Simulation summary

CrNiRhRu in Pmmm by r2SCAN meta-GGA → magnetisation 0.044 T, spin polarisation at Fermi level -42 %
BCaO5Ru in C2/c by r2SCAN meta-GGA → electron density of states mass 1.8 m_e, effective density of conduction states at 300 K 6e+19 per cm³, distance to the next conduction band of its spin 0.02 eV, hole mass 1.6 m_e, hole density of states mass 2.7 m_e, effective density of valence states at 300 K 1.1e+20 per cm³
CoRbRhS3 in P21/m by r2SCAN meta-GGA → largest spin moment within a sphere 2.13 μB
Br8FrTl3 in P-3m1 by r²SCAN+rVV10 → calculated band gap 1.77 eV
BaBi2Ni2 in C2/m by r2SCAN meta-GGA → quadrupole coupling size (Ni) 6.25 MHz, highest NQR line (Ni) 3.58 MHz, field gradient Vzz (Bi) 55.4 ×10²¹ V/m², field gradient's asymmetry (Bi) 0.40, quadrupole coupling size (Bi) 566 MHz, highest NQR line (Bi) 93.1 MHz
NaO7P2Tl in P-1 by r2SCAN meta-GGA → volume 12.6 Å³ per atom
Hf2AgIn3 in P4/mmm by r2SCAN meta-GGA → field gradient Vzz (Hf) 18.3 ×10²¹ V/m², field gradient's asymmetry (Hf) 0.00, quadrupole coupling size (Hf) 1495 MHz, highest NQR line (Hf) 320 MHz, field gradient Vzz (Ag) 0.79 ×10²¹ V/m², field gradient's asymmetry (Ag) 0.00
BaInPdSi2 in I4mm by r2SCAN meta-GGA → states at the Fermi level 0.29 per eV per atom
AuCuPtTi in I-4m2 by r2SCAN meta-GGA → electrons per atom (filled shells, Au 5d) 9.5, band centre from the Fermi level (filled shells, Au 5d) -6.01 eV
Sc2PtCu2 in Immm by r2SCAN meta-GGA → resistivity times mean free path along worst axis 17.8 ×10⁻¹⁶ Ω m²
FrPdAtO6 in P312 by r2SCAN meta-GGA → quadrupole coupling size (O) 9.34 MHz, highest NQR line (O) 2.63 MHz
Cu5La2Pd5 in Pmmm by r2SCAN meta-GGA → bulk modulus 126 GPa
Ca3LaSe4 in Cmmm by r²SCAN+rVV10 → electrons per atom (filled shells, La 5d) 2.2, electrons per atom (filled shells, La 4f) 0.2, band centre from the Fermi level (filled shells, La 4f) -3.42 eV, electrons per atom (filled shells, Se 4p) 5.1, band centre from the Fermi level (filled shells, Se 4p) -4.32 eV
BNi6SiY2 in R-3m by r2SCAN meta-GGA → mean Bader basin volume (Y) 14.8 Å³, mean Bader basin volume (Ni) 14.3 Å³, mean Bader basin volume (Si) 14.9 Å³, mean Bader basin volume (B) 7.6 Å³
PPtRh in Pcca by r2SCAN meta-GGA → energy of formation -0.59 eV per atom
As4BaBi6O20 in P-1 by r2SCAN meta-GGA → mean Bader basin volume (Ba) 22.5 Å³, mean Bader basin volume (Bi) 18.7 Å³, mean Bader basin volume (As) 7.8 Å³, mean Bader basin volume (O) 15.0 Å³